Calculated properties

HSE06-D3(BJ)//r2SCAN+rVV10 gives the reaction Hf(MeCp)2Me(OMe) → Hf(MeCp)2(OMe)* + Me* (Hf(MeCp)2Me(OMe) = methoxo(methyl)bis(methylcyclopentadienyl)hafnium) on amorphous Al2O3 with 7.2 OH per 100 Å² of surface (cell footprint 2.22 nm²) (remark: r2SCAN+rVV10 missed its lab check on barriers; includes a rearrangement of the surface; one patch of a glass that a learned potential made; the slab has a lower form) an activation barrier from the adsorbed state of 1.10 eV.
HSE06-D3(BJ)//r2SCAN+rVV10 gives the reaction O-H* + O-WF5* → (O)2WF4* + HF (later ligand exchange; following O-H* + WF6 → O-WF5* + HF; the grafted W is bonded to one O of the surface) on amorphous SiO2 with 4.1×10¹⁴ OH/cm² (cell cross-section 1.45 nm² parallel to the surface) (remark: r2SCAN+rVV10 missed its lab check on barriers; one patch of a glass that a learned potential made) a reaction barrier of 1.08 eV and a reverse activation energy from the adsorbed products of 0.62 eV.
r2SCAN+rVV10 gives the reaction N-H* + SiH2Cl2 → N-SiHCl2* + H2 (first ligand exchange) on β-Si3N4(0001) (NH2: 6.0/nm², NH: 6.0/nm²) (calculated in a cell of 1.50 square nanometers) (remark: this method missed its lab check on barriers; other bonds change too) an activation energy from the adsorbed state of 1.17 eV, a saddle-point energy relative to the reactant asymptote of 0.59 eV, a reverse activation energy relative to the adsorbed products of 1.69 eV and an effective barrier with desorption included (largest climb from any state to a later one along the reaction path) of 1.17 eV.
rev-vdW-DF2//r2SCAN+rVV10 predicts that the etch step (*Si)GeF3 + HCl(g) → *SiH + GeClF3(g) (HCl breaking the last Ge-Si back bond) on Si(111), with one H on each top Si atom (1.15 nm² cell) (remark: r2SCAN+rVV10 missed its lab check on barriers; a lower path may exist) has an activation energy from the adsorbed state of 1.92 eV, a saddle-point energy relative to the separated-reactant asymptote of 1.66 eV and a reverse activation energy relative to the adsorbed products of 1.57 eV.
ωB97M-V//r2SCAN+rVV10 gives the etch step (*Ge)2(*SiH)GeF + HF(g) + H2O(g) → (*Ge)(*SiH)GeF2 + *GeH + H2O(g) (HF breaking the Ge-Ge back bond, with H2O as the proton's relay) on Si0.5Ge0.5(100)-(2×1), with one H on each dimer atom (1.22 nm² cell) (remark: r2SCAN+rVV10 missed its lab check on barriers; one random arrangement of the alloy) an activation energy from the adsorbed state of 1.85 eV, a saddle-point energy relative to the separated reactants of 0.86 eV and a reverse activation energy from the adsorbed products of 1.36 eV.